First-principles data

We ran PBEsol on PbRuO3 (Pm-3m, no. 221) and found that its atomic volume is 12.0 Å³ per atom.

When Ge3Si2C3 (Pm, no. 6) (biaxially strained by +2.4% in the (100) plane) is calculated with MACE-MPA-0 (machine-learned potential), the E(ε) − E(0) is 7.575 meV/atom and the average of the two in-plane principal stresses (tension taken as positive) is 3.539 GPa.